DFT results

Task: estimate the PET-OMat-S+D3(BJ) (machine-learned potential) result for HgMn3S3Se (space group Pm).
Answer: G_VRH 14.37 GPa, Young's modulus (Voigt–Reuss–Hill average) 39.76 GPa, Poisson's ratio ν_H in the Hill approximation 0.384, longitudinal acoustic velocity (polycrystalline average) 3.967 km s⁻¹, transverse acoustic velocity v_T in polycrystalline form 1.723 km s⁻¹ and Debye temperature from elastic constants 203.2 K

Q: What does PET-OMAD-S (machine-learned potential) give for TaCuSe3 (space group Amm2)?
A: The G_VRH is 27.58 GPa and the Young's modulus (Voigt–Reuss–Hill average) is 73.44 GPa.

Q: What does PET-OMAD-S+D3(BJ) (machine-learned potential) give for GaInS2 (space group P63mc)?
A: The G_VRH is 21.69 GPa, the Young's modulus (Voigt–Reuss–Hill average) is 55.38 GPa, the c11 is 95.68 GPa, the c12 is 34.54 GPa, the c13 is 18.06 GPa and the c33 is 57.01 GPa.

Q: What does PET-OMat-S (machine-learned potential) give for Ti2SiN4 (space group Cc) (remark: doubtful: it relaxed to a cell whose proportions differ from the given one's by over 8%)?
A: The G_VRH is 36.96 GPa, the Young's modulus (Voigt–Reuss–Hill average) is 100.6 GPa, the Poisson's ratio ν_H in the Hill approximation is 0.361, the longitudinal acoustic velocity (polycrystalline average) is 6.848 km s⁻¹, the transverse acoustic velocity v_T in polycrystalline form is 3.191 km s⁻¹ and the Debye temperature from elastic constants is 470.5 K.

Q: What does MACE-MPA-0 (machine-learned potential) give for PdCo3RuSi10 (space group Imm2)?
A: The G_VRH is 27.86 GPa, the Young's modulus (Voigt–Reuss–Hill average) is 79.17 GPa, the Poisson's ratio ν_H in the Hill approximation is 0.421, the longitudinal acoustic velocity (polycrystalline average) is 6.221 km s⁻¹, the transverse acoustic velocity v_T in polycrystalline form is 2.300 km s⁻¹ and the Debye temperature from elastic constants is 322.7 K.

Task: estimate the PET-OMat-S+D3(BJ) (machine-learned potential) result for Cd2V2O7 (space group Fd-3m).
Answer: G_VRH 88.61 GPa, Young's modulus (Voigt–Reuss–Hill average) 227.0 GPa, c11 278.1 GPa, c12 119.8 GPa, c44 95.55 GPa and Poisson's ratio ν_H in the Hill approximation 0.281

Q: What does MACE-MPA-0 (machine-learned potential) give for AlTi3N4 (space group C2/m)?
A: The G_VRH is 150.3 GPa and the Young's modulus (Voigt–Reuss–Hill average) is 374.2 GPa.

Task: estimate the DFT (PBE) result for TiAgTl2F6 (space group Fm-3m) (remark: doubtful).
Answer: G_VRH 2.86 GPa, Young's modulus (Voigt–Reuss–Hill average) 8.18 GPa, c11 29.34 GPa, c12 13.71 GPa, c44 1.23 GPa and Poisson's ratio ν_H in the Hill approximation 0.428

Q: What does SevenNet-l3i5 (machine-learned potential) give for SnZnAs2 (space group R3m)?
A: The G_VRH is 17.06 GPa, the Young's modulus (Voigt–Reuss–Hill average) is 45.90 GPa, the relative energy vs. the I-42d polymorph is 30.93 meV atom⁻¹, the Poisson's ratio ν_H in the Hill approximation is 0.345, the longitudinal acoustic velocity (polycrystalline average) is 3.704 km s⁻¹ and the transverse acoustic velocity v_T in polycrystalline form is 1.800 km s⁻¹.
Measurements on SnZnAs2 (I-42d) find a Young's modulus of 97.7 GPa and a transverse speed of sound of 2.49 km/s.

Task: estimate the PET-MAD-S 1.6 (machine-learned potential) result for PbLiP (space group P42/mmc).
Answer: G_VRH 6.35 GPa, Young's modulus (Voigt–Reuss–Hill average) 18.06 GPa, c11 70.21 GPa, c12 22.54 GPa, c13 27.50 GPa and c33 51.70 GPa

Task: estimate the MACE-MPA-0 (machine-learned potential) result for alpha-quartz SiO2 (space group P3221).
Answer: G_VRH 42.36 GPa, Young's modulus (Voigt–Reuss–Hill average) 90.54 GPa, c11 86.00 GPa, c12 1.30 GPa, c13 12.14 GPa and c33 93.13 GPa
In the lab, SiO2 (P3221) shows a shear modulus of 29.47 GPa (quartz, single crystal, AT-cut plate, thickness-shear mode), a Young's modulus of 76 GPa (quartz, single crystal, whisker, along whisker axis), a C11 of 86.7 GPa (quartz, single crystal, 293 K), a C12 of 6.7 GPa (α-quartz, single crystal, approximately constant field), a C13 of 11.91 GPa (quartz, single crystal, constant electric field) and a C33 of 104.98 GPa (α-quartz).

Task: estimate the PET-OMat-S (machine-learned potential) result for Sn2Si6CGe7 (space group P3m1).
Answer: G_VRH 31.11 GPa, Young's modulus (Voigt–Reuss–Hill average) 80.83 GPa, c11 107.2 GPa, c12 51.09 GPa, c13 34.24 GPa and c33 152.7 GPa

Q: What does SevenNet-l3i5 (machine-learned potential) give for NbTi2N3 (space group P-3m1)?
A: The G_VRH is 116.0 GPa, the Young's modulus (Voigt–Reuss–Hill average) is 306.2 GPa, the c11 is 423.4 GPa, the c12 is 196.6 GPa, the c13 is 223.0 GPa and the c33 is 415.0 GPa.

Task: estimate the PET-MAD-S 1.6 (machine-learned potential) result for Ga4As3F3 (space group C2).
Answer: G_VRH 25.03 GPa, Young's modulus (Voigt–Reuss–Hill average) 63.69 GPa, Poisson's ratio ν_H in the Hill approximation 0.272, longitudinal acoustic velocity (polycrystalline average) 4.013 km s⁻¹, transverse acoustic velocity v_T in polycrystalline form 2.244 km s⁻¹ and Debye temperature from elastic constants 280.1 K

Q: What does PET-OMat-S (machine-learned potential) give for AlGaTa6 (space group Pm-3)?
A: The G_VRH is 43.89 GPa, the Young's modulus (Voigt–Reuss–Hill average) is 121.8 GPa, the c11 is 228.4 GPa, the c12 is 155.2 GPa and the c44 is 49.55 GPa.

Q: What does SevenNet-l3i5 (machine-learned potential) give for SnZrBa2O6 (space group P4/mmm) (using the Pb2ZrSnO6 cell parameters)?
A: The G_VRH is 97.74 GPa, the Young's modulus (Voigt–Reuss–Hill average) is 246.7 GPa, the c11 is 304.0 GPa, the c12 is 126.6 GPa, the c13 is 94.99 GPa and the c33 is 314.6 GPa.

Task: estimate the SevenNet-0 (machine-learned potential) result for Nb4O5S5 (space group P-1).
Answer: G_VRH 11.45 GPa, Young's modulus (Voigt–Reuss–Hill average) 31.08 GPa, Poisson's ratio ν_H in the Hill approximation 0.356, longitudinal acoustic velocity (polycrystalline average) 4.025 km s⁻¹, transverse acoustic velocity v_T in polycrystalline form 1.901 km s⁻¹ and Debye temperature from elastic constants 224.3 K

Q: What does EAM (force field) give for MoNi (space group Pm-3m) (remark: doubtful: the cell is unstable against strain in DFT)?
A: The G_VRH is 83.98 GPa, the Young's modulus (Voigt–Reuss–Hill average) is 218.9 GPa, the c11 is 268.4 GPa, the c12 is 144.2 GPa, the c44 is 102.8 GPa and the Poisson's ratio ν_H in the Hill approximation is 0.303.

Q: What does DFT (PBEsol) give for CaYPS (space group P4/mmm) (on the lattice of CaYAsS)?
A: The G_VRH is 48.42 GPa, the Young's modulus (Voigt–Reuss–Hill average) is 115.9 GPa, the c11 is 124.0 GPa, the c12 is 46.13 GPa, the c13 is 22.23 GPa and the c33 is 144.0 GPa.

Q: What does DFT (PBE) give for rock-salt InN (space group Fm-3m)?
A: The G_VRH is 95.15 GPa, the Young's modulus (Voigt–Reuss–Hill average) is 238.6 GPa, the c11 is 252.2 GPa, the c12 is 116.0 GPa, the c44 is 119.1 GPa and the Poisson's ratio ν_H in the Hill approximation is 0.254.

Q: What does SevenNet-l3i5 (machine-learned potential) give for PdRuCr6N2 (space group P4/mmm)?
A: The G_VRH is 66.79 GPa, the Young's modulus (Voigt–Reuss–Hill average) is 185.2 GPa, the c11 is 431.4 GPa, the c12 is 185.4 GPa, the c13 is 206.3 GPa and the c33 is 391.6 GPa.

Task: estimate the rigid-ion Morse (force field) result for SnGe2SiO8 (space group Pmmm).
Answer: G_VRH 134.8 GPa and Young's modulus (Voigt–Reuss–Hill average) 346.4 GPa

Q: What does PET-OMat-S (machine-learned potential) give for BiInAg4 (space group R3)?
A: The G_VRH is 20.81 GPa, the Young's modulus (Voigt–Reuss–Hill average) is 56.07 GPa, the c11 is 91.57 GPa, the c12 is 47.65 GPa, the c13 is 44.36 GPa and the c33 is 95.32 GPa.

Task: estimate the PET-OMat-S (machine-learned potential) result for TiCoNi3Si10 (space group R3m).
Answer: G_VRH 53.81 GPa, Young's modulus (Voigt–Reuss–Hill average) 142.8 GPa, c11 208.6 GPa, c12 115.8 GPa, c13 92.06 GPa and c33 222.3 GPa

Task: estimate the SevenNet-0 (machine-learned potential) result for Bi4Mg4YbCa (space group C2/m).
Answer: G_VRH 10.46 GPa and Young's modulus (Voigt–Reuss–Hill average) 27.90 GPa

Task: estimate the MACE-MPA-0+D3(BJ) (machine-learned potential) result for Sc2Se2Te (space group R3m).
Answer: G_VRH 25.82 GPa, Young's modulus (Voigt–Reuss–Hill average) 60.14 GPa, c11 87.00 GPa, c12 16.86 GPa, c13 4.88 GPa and c33 52.99 GPa

Q: What does SevenNet-0 (machine-learned potential) give for CuCo (space group P63/mmc)?
A: The G_VRH is 50.57 GPa, the Young's modulus (Voigt–Reuss–Hill average) is 136.3 GPa, the c11 is 235.0 GPa, the c12 is 135.3 GPa, the c13 is 90.12 GPa and the c33 is 241.4 GPa.

Task: estimate the DFT (PBE) result for TaInBa2O6 (space group P4/mmm).
Answer: G_VRH 79.00 GPa, Young's modulus (Voigt–Reuss–Hill average) 198.4 GPa, c11 278.9 GPa, c12 86.23 GPa and c13 75.16 GPa

Q: What does PET-OMAD-S (machine-learned potential) give for Hg3ZnTe4 (space group P-4m2)?
A: The G_VRH is 14.25 GPa, the Young's modulus (Voigt–Reuss–Hill average) is 38.43 GPa, the c11 is 65.33 GPa, the c12 is 24.83 GPa, the c13 is 36.47 GPa and the c33 is 55.51 GPa.

Task: estimate the MACE-MPA-0 (machine-learned potential) result for RbMg2AsSe (space group I-4m2).
Answer: G_VRH 6.31 GPa, Young's modulus (Voigt–Reuss–Hill average) 17.73 GPa, c11 48.68 GPa, c12 27.97 GPa, c13 18.09 GPa and c33 56.09 GPa

Q: What does DFT (PBE) give for TlSr2AsI2 (space group P-6m2)?
A: The G_VRH is 11.83 GPa, the Young's modulus (Voigt–Reuss–Hill average) is 30.23 GPa, the c11 is 37.57 GPa, the c12 is 17.09 GPa and the c13 is 12.44 GPa.

Task: estimate the PBE+D3(BJ) result for CdI2-type HfS2.
Answer: G_VRH 28.68 GPa, Young's modulus (Voigt–Reuss–Hill average) 69.46 GPa, c11 146.5 GPa, c12 27.14 GPa and c13 8.30 GPa